When the (111) facet of cubic ZrN (Fm-3m, No. 225) (15.9 Å slab with stepped termination, surface cell a = 6.49 Å, b = 6.49 Å, γ = 60°, one of its two surfaces, outermost Zr site) is calculated with r2SCAN (remark: r2SCAN probably overstates the clean faces' magnetism), the partial charge from Bader analysis is 1.75 e, the d_min(Zr-N) is 2.03 Å and the local magnetic moment is 0.13 Bohr magnetons.
When the (100) facet of cubic FeAl (Pm-3m, No. 221) (Fe/Al-terminated two-faced slab of 17.0 Å, cleaved where planes are 1.42 Å apart, reconstructed, a × b = 5.68 × 5.68 Å, Al atom at z = −1.73 Å from the outermost atom of the Fe face) is calculated with r2SCAN (remark: a lower, probably false magnetic state was set aside), the partial charge from Bader analysis is 1.97 e and the d_min(Al-Fe) is 2.35 Å.
We ran r2SCAN on the (111) facet of cubic SrTiO3 (Pm-3m, No. 221) (cubic perovskite structure, 15.8 Å thick slab, stepped termination in a 5.52 Å × 9.57 Å in-plane cell, for the O atom 0.53 Å beneath the topmost atom) (remark: in r2SCAN the structure is unstable, or nearly so, even before it's strained; may depend on the slab's thickness) and found that its partial charge from Bader analysis is -1.29 e and its d_min(O-Ti) is 1.807 Å.